the removal of one hydrogen atom from an isolated GeH₂Br molecule to leave GeHBr was studied in B2GP-PLYP-D3(BJ)//ωB97X-D3(BJ) (remark: not checked against measurements), where its BDE(0 K) equals 1.87 eV.
Within r²SCAN+rVV10, antiparallel bilayer SnSe₂ sliding from AbC AcB to AbC BaC stacking (biaxial strain of +4%, stacking sequence read from the bottom up, capital letters denote anions) (remark: not checked against measurements) is found to have an a (fixed at the monolayer value for the given strain) of 3.968 Å, a change in the potential step ΔV = V(vacuum above) − V(vacuum below) of -61.4 mV, a switchable 2D sheet polarization (half the size of the change in dipole per area normal to the plane) of 0.272 pC/m, an interlayer binding energy per unit area of 16.34 meV/Å^2, a barrier to relative in-plane translation of the layers of 27.46 meV per unit cell and a sliding energy barrier per unit area of 2.014 meV/Å^2.
the Mg-In compound MgIn₃ (Pm3̄m, No. 221) was studied in PBEsol, where its lattice constant a equals 4.573 Å. Experiment gives it a = 4.6 Å (L1_2 (AuCu3 type)).
P21/c HfO₂ with 12.5% of the cations replaced by In and 12.5% by Ta (zero stress, one Hf₂₄In₄Ta₄O₆₄ special quasirandom structure (SQS)) was studied in LDA (remark: not checked against measurements), where its ⟨ε_∞⟩ equals 5.11.
Within rev-vdW-DF2, Si₂ on the silicon-terminated PtSi(011) surface, Miller index referred to axes b < a < c is found to have an adsorbate net charge from Bader charge analysis of 0.69 e, a Δφ on adsorption at 1.58 nm² per adsorbate of -0.13 eV and an ω_max of the adsorbate (harmonic) of 360 1/cm.
Within HSE06 ΔSCF on r²SCAN geometries, an O atom (neighbours Ga at 1.87 Å (which has 4 O), Ga at 1.91 Å (4 O), Ga at 1.91 Å (4 O)) in non-crystalline In–Ga–Zn oxide with [In]:[Ga]:[Zn] = 1:3:6 (defect-free, melt-quenched sample 3) (remark: not checked against measurements; a learned potential made the glass) is found to have an O 1s chemical shift in binding energy, referenced to the average of all O sites in the defect-free film of 0.82 eV.
the surface step NH₃* + O* → NH₂* + OH* on the (211) face of rhodium was studied in optB88-vdW//rev-vdW-DF2 (remark: not checked against measurements), where its reaction energy E_rxn, non-interacting separate adsorbates equals -0.45 eV.
wurtzite GaN doped with 8.33% In on the cation sites ((0001) film, ε_xx = ε_yy = +1%, single SQS cell (Ga₄₄In₄N₄₈)) was studied in r²SCAN+rVV10 (remark: not checked against measurements), where its c-axis longitudinal speed of sound under open-circuit conditions equals 7.76 km s⁻¹.